1. Zr6InSi (zirconium indium silicide) in No. 200: SevenNet-l3i5 (machine-learned potential) Voigt–Reuss–Hill shear modulus 37.71 GPa, Young's modulus (Voigt–Reuss–Hill average) 101.2 GPa, stiffness matrix element C11 181.2 GPa, stiffness matrix element C12 69.76 GPa, stiffness matrix element C44 28.90 GPa, Poisson's ratio from the Hill-averaged bulk and shear moduli 0.342